Crystal  Symmetry  Functional  Formation energy from the elements [eV/atom]
Dy2CuB8O16  P21/c  r2SCAN+U  -2.8